DFT results

melt-quenched amorphous lanthanum hafnium yttrium oxynitride (La0.74Hf0.15Y0.11O1.372N0.136) by r2SCAN with HSE06's shift (remark: a learned potential made the glass) -> calculated Tauc gap 3.66 eV, refractive index at 633 nm 2.138
amorphous La40Ta35Al25 oxide by r2SCAN with HSE06's shift (remark: a learned potential made the glass) -> calculated Tauc gap 5.11 eV, refractive index at 633 nm 2.012
melt-quenched amorphous Si0.63Y0.25Al0.12Ox by r2SCAN+rVV10 (remark: a learned potential made the glass) -> density 3.094 g/cm³, Young's modulus 80.0 GPa, mean coordination of the cations 4.59, mean bond length 1.882 Å, formation energy -3.21 eV/atom
melt-quenched amorphous Se0.68Ge0.25Sb0.07 by DFT-r2SCAN (remark: a learned potential made the glass) -> static dielectric constant 10.0
melt-quenched amorphous Se0.76In0.18Sb0.06 by r2SCAN+rVV10 (remark: a learned potential made the glass) -> mean coordination 2.96, mean bond length 2.615 Å, formation energy -0.231 eV/atom
melt-quenched amorphous S0.51Sb0.31Se0.1As0.08 by DFT-r2SCAN (remark: a learned potential made the glass) -> static dielectric constant 16.7
melt-quenched amorphous zirconium magnesium oxynitride (Zr0.53Mg0.47O0.672N0.572) by r2SCAN with HSE06's shift (remark: a learned potential made the glass) -> calculated Tauc gap 3.27 eV, refractive index at 633 nm 2.315
melt-quenched amorphous Hf0.49Ti0.3Al0.21Ox by r2SCAN with HSE06's shift (remark: a learned potential made the glass) -> calculated Tauc gap 4.33 eV, refractive index at 633 nm 2.117